DFT results

Q: What does r2SCAN meta-GGA give for TaSbRh₆ (space group P4/mmm, #123) (under uniaxial strain of -1.2% in the [110] direction)?
A: The DOS within ~0.2 eV of EF is 0.565 states/eV per atom, the E_strained − E_unstrained is 2.498 meV atom⁻¹ and the uniaxial tensile stress (negative in compression) is -4.661 GPa.

Q: What does r2SCAN meta-GGA give for Mn2Pd3Ni (space group C2/m) (-0.8% uniaxial strain along [010])?
A: The DOS within ~0.2 eV of EF is 0.579 states/eV per atom, the spin polarization P close to the Fermi level is -50.73 % and the largest local magnetic moment (spin contribution) is 4.083 μB.

Task: estimate the LAK result for Nb₂AgTe₄ (space group P3m1, #156).
Answer: DOS within ~0.2 eV of EF 0.583 states/eV per atom

Task: estimate the r2SCAN meta-GGA result for La₅Ag₄Sn (space group P4/mmm, #123) (strained +1.12% in shear between [110] and [001]).
Answer: DOS within ~0.2 eV of EF 0.895 states/eV per atom, E_strained − E_unstrained 0.214 meV atom⁻¹ and τ 0.223 GPa

Task: estimate the TPSS result for Pt6AgAu (space group P4/mmm).
Answer: DOS within ~0.2 eV of EF 0.925 states/eV per atom

Task: estimate the HISS result for CuNi3Sn3 (space group Cm).
Answer: DOS within ~0.2 eV of EF 0.317 states/eV per atom

Task: estimate the GGA-PBEsol result for BaMn₂NP (space group Cmcm, #63) (at p = 10 GPa) (remark: not the ground state).
Answer: DOS within ~0.2 eV of EF 0.760 states/eV per atom, spin polarization P close to the Fermi level -16.49 % and largest local magnetic moment (spin contribution) 0.916 μB

Task: estimate the GGA-PBEsol result for Sr₂CuO₃ (space group Immm, #71) (biaxially strained by +3% in the (100) plane, cell otherwise fixed).
Answer: DOS within ~0.2 eV of EF 0.125 states/eV per atom, E_strained − E_unstrained 21.20 meV atom⁻¹ and mean biaxial stress (tension positive) 7.717 GPa

Task: estimate the HSE06 hybrid DFT result for WMoSi3C5 (space group R3m).
Answer: DOS within ~0.2 eV of EF 0.224 states/eV per atom

Q: What does r2SCAN meta-GGA give for UCuSn (space group P6₃/mmc, #194) (ε_biax = +1% in the (0001) plane)?
A: The DOS within ~0.2 eV of EF is 0.822 states/eV per atom, the spin polarization P close to the Fermi level is 34.16 %, the largest local magnetic moment (spin contribution) is 2.508 μB, the E_strained − E_unstrained is 1.914 meV atom⁻¹ and the mean biaxial stress (tension positive) is 1.671 GPa.

Task: estimate the GGA-PBEsol result for Ti₂Co₄GeAl (space group P4/mmm, #123).
Answer: DOS within ~0.2 eV of EF 0.683 states/eV per atom, spin polarization P close to the Fermi level 21.67 % and largest local magnetic moment (spin contribution) 0.547 μB

Task: estimate the r2SCAN meta-GGA result for HfTa (space group Pm-3m) (-1.5% biaxial strain in the (001) plane).
Answer: DOS within ~0.2 eV of EF 1.771 states/eV per atom, mean Fermi velocity ⟨vF⟩ 4.360 10⁵ m/s and mean biaxial stress (tension positive) -0.225 GPa

Q: What does TM give for La₂Pt₅Si₂ (space group P4/mmm, #123)?
A: The DOS within ~0.2 eV of EF is 0.430 states/eV per atom.

Q: What does HSE06 hybrid DFT give for Mg₄YSe₅ (space group I4/mmm, #139)?
A: The DOS within ~0.2 eV of EF is 0.169 states/eV per atom.

Q: What does rev-vdW-DF2 give for BaNbP₂ (space group R3̄m, #166)?
A: The DOS within ~0.2 eV of EF is 0.653 states/eV per atom and the mean Fermi velocity ⟨vF⟩ is 3.488 10⁵ m/s.

Q: What does WC give for AuVS₂ (space group R3̄m, #166)?
A: The DOS within ~0.2 eV of EF is 0.461 states/eV per atom and the mean Fermi velocity ⟨vF⟩ is 3.706 10⁵ m/s.